DFT (r2SCAN) gives Na$_2$Cd$_3$O$_4$ (C2/m) an average partial charge on sodium by Bader partitioning of 0.85 e, an average partial charge on cadmium by Bader partitioning of 1.17 e and an average partial charge on oxygen by Bader partitioning of -1.30 e.
DFT (r2SCAN) gives Zr$_9$Ta$_4$Pt (P6$_3$/mmc) an average partial charge on zirconium by Bader partitioning of 0.80 e, an average partial charge on tantalum by Bader partitioning of -1.18 e and an average partial charge on platinum by Bader partitioning of -2.51 e.
r2SCAN+U gives NaMgCrF$_6$ (P$\bar{3}$1c) an average partial charge on sodium by Bader partitioning of 0.92 e, an average partial charge on magnesium by Bader partitioning of 1.79 e, an average partial charge on chromium by Bader partitioning of 2.05 e and an average partial charge on fluorine by Bader partitioning of -0.79 e.
DFT (r2SCAN) predicts that Ti$_2$Rh$_5$Sn (Pbam) has an average partial charge on titanium by Bader partitioning of 1.54 e, an average partial charge on rhodium by Bader partitioning of -0.71 e and an average partial charge on tin by Bader partitioning of 0.48 e.
r2SCAN+U gives CdVF6 (P-1) an average partial charge on cadmium by Bader partitioning of 1.58 e, an average partial charge on vanadium by Bader partitioning of 2.46 e and an average partial charge on fluorine by Bader partitioning of -0.67 e.
r2SCAN+U gives Cr9(PO4)8 (P-1) an average partial charge on chromium by Bader partitioning of 1.82 e, an average partial charge on phosphorus by Bader partitioning of 3.87 e and an average partial charge on oxygen by Bader partitioning of -1.48 e.
r2SCAN+rVV10 predicts that Cs$_2$TlBiCl$_6$ (P2$_1$/c) has an average partial charge on cesium by Bader partitioning of 0.88 e, an average partial charge on thallium by Bader partitioning of 0.75 e, an average partial charge on bismuth by Bader partitioning of 1.74 e and an average partial charge on chlorine by Bader partitioning of -0.71 e.
DFT (r2SCAN) predicts that YScCu2Si2 (P-3m1) has an average partial charge on yttrium by Bader partitioning of 1.72 e, an average partial charge on scandium by Bader partitioning of 1.60 e, an average partial charge on copper by Bader partitioning of -0.63 e and an average partial charge on silicon by Bader partitioning of -1.02 e.
DFT (r2SCAN) predicts that Ba$_3$Mg$_4$Ag$_4$ (Immm) has an average partial charge on barium by Bader partitioning of 1.13 e, an average partial charge on magnesium by Bader partitioning of 1.11 e and an average partial charge on silver by Bader partitioning of -1.96 e.
r2SCAN+rVV10 predicts that Sr$_8$P$_5$F (I$\bar{4}$) has an average partial charge on strontium by Bader partitioning of 1.39 e, an average partial charge on phosphorus by Bader partitioning of -2.04 e and an average partial charge on fluorine by Bader partitioning of -0.94 e.
DFT (r2SCAN) gives Na$_5$CoO$_2$Te (P4/mmm) an average partial charge on sodium by Bader partitioning of 0.84 e, an average partial charge on cobalt by Bader partitioning of 0.22 e, an average partial charge on oxygen by Bader partitioning of -1.39 e and an average partial charge on tellurium by Bader partitioning of -1.63 e.
DFT (r2SCAN) gives TiNiIrPt (Pmmm) an average partial charge on titanium by Bader partitioning of 1.62 e, an average partial charge on nickel by Bader partitioning of 0.08 e, an average partial charge on iridium by Bader partitioning of -0.80 e and an average partial charge on platinum by Bader partitioning of -0.90 e.
DFT (r2SCAN) predicts that Dy2S3 (Pnma) has an average partial charge on dysprosium by Bader partitioning of 1.96 e and an average partial charge on sulfur by Bader partitioning of -1.31 e.
DFT (r2SCAN) predicts that Ca3Ni8Pd (R-3m) has an average partial charge on calcium by Bader partitioning of 1.31 e, an average partial charge on nickel by Bader partitioning of -0.37 e and an average partial charge on palladium by Bader partitioning of -0.98 e.
r2SCAN+rVV10 gives C$_{12}$H$_{11}$ClO$_4$S (P$\bar{1}$) an average partial charge on carbon by Bader partitioning of 0.23 e, an average partial charge on hydrogen by Bader partitioning of 0.10 e, an average partial charge on oxygen by Bader partitioning of -1.22 e, an average partial charge on sulfur by Bader partitioning of 1.38 e and an average partial charge on chlorine by Bader partitioning of -0.27 e.
r2SCAN+rVV10 predicts that C$_{26}$H$_{38}$N$_2$ (P$\bar{1}$) has an average partial charge on carbon by Bader partitioning of 0.07 e, an average partial charge on hydrogen by Bader partitioning of 0.01 e and an average partial charge on nitrogen by Bader partitioning of -1.07 e.
DFT (r2SCAN) gives Tl$_2$Ni$_3$S$_4$ (Fmmm) an average partial charge on thallium by Bader partitioning of 0.61 e, an average partial charge on nickel by Bader partitioning of 0.50 e and an average partial charge on sulfur by Bader partitioning of -0.68 e.
DFT (r2SCAN) predicts that Mg$_4$Ir$_2$InSi (P$\bar{6}$m2) has an average partial charge on magnesium by Bader partitioning of 1.55 e, an average partial charge on iridium by Bader partitioning of -3.04 e, an average partial charge on indium by Bader partitioning of 0.02 e and an average partial charge on silicon by Bader partitioning of -0.13 e.
DFT (r2SCAN) gives SrBi$_2$F$_8$ (C2/m) an average partial charge on strontium by Bader partitioning of 1.77 e, an average partial charge on bismuth by Bader partitioning of 2.28 e and an average partial charge on fluorine by Bader partitioning of -0.79 e.
r2SCAN+rVV10 gives AgPu$_2$S$_4$ (Fd$\bar{3}$m) an average partial charge on silver by Bader partitioning of 0.53 e, an average partial charge on plutonium by Bader partitioning of 1.91 e and an average partial charge on sulfur by Bader partitioning of -1.09 e.
DFT (r2SCAN) predicts that PrGa$_2$Al$_2$ (I4/mmm) has an average partial charge on praseodymium by Bader partitioning of 1.38 e, an average partial charge on gallium by Bader partitioning of -1.78 e and an average partial charge on aluminum by Bader partitioning of 1.09 e.
DFT (r2SCAN) gives Sc3Co6Si2 (Im-3m) an average partial charge on scandium by Bader partitioning of 1.46 e, an average partial charge on cobalt by Bader partitioning of -0.51 e and an average partial charge on silicon by Bader partitioning of -0.51 e.
DFT (r2SCAN) predicts that ScRh3Sn2 (P-3m1) has an average partial charge on scandium by Bader partitioning of 1.61 e, an average partial charge on rhodium by Bader partitioning of -0.86 e and an average partial charge on tin by Bader partitioning of 0.48 e.
r2SCAN+rVV10 predicts that Sr4BiAt5 (C2/m) has an average partial charge on strontium by Bader partitioning of 1.47 e, an average partial charge on bismuth by Bader partitioning of -1.96 e and an average partial charge on astatine by Bader partitioning of -0.78 e.
DFT (r2SCAN) predicts that AgAu3InGa (P21/m) has an average partial charge on silver by Bader partitioning of -0.01 e, an average partial charge on gold by Bader partitioning of -0.46 e, an average partial charge on indium by Bader partitioning of 0.77 e and an average partial charge on gallium by Bader partitioning of 0.64 e.
DFT (r2SCAN) predicts that Hf3CoGe3 (C2/m) has an average partial charge on hafnium by Bader partitioning of 1.47 e, an average partial charge on cobalt by Bader partitioning of -0.88 e and an average partial charge on germanium by Bader partitioning of -1.18 e.
r2SCAN+rVV10 predicts that Rb$_4$ZrS$_4$ (P4$_2$/nmc) has an average partial charge on rubidium by Bader partitioning of 0.81 e, an average partial charge on zirconium by Bader partitioning of 2.03 e and an average partial charge on sulfur by Bader partitioning of -1.32 e.
DFT (r2SCAN) predicts that Mo4FeB3 (I4/mcm) has an average partial charge on molybdenum by Bader partitioning of 0.65 e, an average partial charge on iron by Bader partitioning of 0.29 e and an average partial charge on boron by Bader partitioning of -0.97 e.
r2SCAN+rVV10 predicts that ZnIn2SeS3 (P1) has an average partial charge on zinc by Bader partitioning of 0.91 e, an average partial charge on indium by Bader partitioning of 1.28 e, an average partial charge on selenium by Bader partitioning of -0.75 e and an average partial charge on sulfur by Bader partitioning of -0.91 e.
DFT (r2SCAN) gives Y$_2$Hf$_2$Sn$_2$N (I4/mmm) an average partial charge on yttrium by Bader partitioning of 1.57 e, an average partial charge on hafnium by Bader partitioning of 1.34 e, an average partial charge on tin by Bader partitioning of -1.93 e and an average partial charge on nitrogen by Bader partitioning of -1.96 e.
DFT (r2SCAN) predicts that Y$_4$PdPt$_5$ (C2/m) has an average partial charge on yttrium by Bader partitioning of 1.79 e, an average partial charge on palladium by Bader partitioning of -0.46 e and an average partial charge on platinum by Bader partitioning of -1.34 e.
DFT (r2SCAN) predicts that HfZrTiNi2Pd2As4 (Pm) has an average partial charge on hafnium by Bader partitioning of 1.78 e, an average partial charge on zirconium by Bader partitioning of 1.63 e, an average partial charge on titanium by Bader partitioning of 1.42 e, an average partial charge on nickel by Bader partitioning of -0.15 e, an average partial charge on palladium by Bader partitioning of -0.46 e and an average partial charge on arsenic by Bader partitioning of -0.91 e.